Computed values

[GGA-PBEsol] Nb4P4SeS3 (C2): average distance between Se and its 4 nearest neighbours = 2.649 angstrom, average distance between S and its 4 nearest neighbours = 2.588 angstrom
[LDA] NbWS2Se2 (P3m1), Bi_Nb, 1 in 4 (remark: doubtful: it includes the strain energy of another functional's geometry): substitution energy E_sub = 4.83 eV
[GGA-PBEsol] pyrochlore indium germanate, Mg_In, 1 in 8 (remark: doubtful): net spin magnetic moment per cell = 0.000 Bohr magnetons, largest single-site spin moment (m_max) = 0.000 Bohr magnetons
[GGA-PBEsol] NiVP (F-43m): DOS near E_F (about ±0.2 eV) = 0.879 states/eV per atom, mean magnitude of the group velocity on the Fermi surface = 1.823 10⁵ m/s, spin polarization around the Fermi energy = 57.25 %, largest single-site spin moment (m_max) = 1.462 Bohr magnetons
[r²SCAN] cubic rhenium trioxide (Pm-3m), W_Re, 1 in 8 (remark: doubtful: the k-mesh, or the interpolation on it, may be too coarse): DOS near E_F (about ±0.4 eV) = 0.219 states/eV per atom
[LDA] lead(II) bromide (PbBr2) (Pnma), 2D slab, 2 layers: ionisation energy = 7.11 eV
[LDA] Pb3Si2C3 (P3m1): calculated energy gap = 0.00 eV
[PBEsol+D3(BJ)] α-copper indium diselenide (remark: doubtful: it includes the strain energy of another functional's geometry): formation energy per atom = -0.33 eV per atom; vs measured: formation enthalpy = -200 kJ/mol, or -0.52 eV/atom
[GGA-PBE] SnZrLaKO6 (I4/mmm): crystallographic density D_x = 5.710 g/cc, nearest-neighbor distance averaged over all atoms = 2.218 angstrom, lattice constant a = 5.827 angstrom, unit-cell parameter c = 16.58 angstrom, average distance between Sn and its 6 nearest neighbours = 2.069 angstrom, average distance between Zr and its 6 nearest neighbours = 2.086 angstrom
[LDA] Al2InBP4 (P3m1), (11-20) face, 9.4 Å film: calculated energy gap = 0.91 eV
[LDA] CuO (P42/mmc), (101) surface, 7.7 Å film (remark: doubtful: it includes the strain energy of another functional's geometry): E_surf = 0.98 J/m2
[GGA-PBE] CSi7 (Pmm2), Al_C, 1 in 4: calculated widest DOS gap near the Fermi level E_F = 0.202 eV, calculated electronic gap between occupied and empty levels = 0.000 eV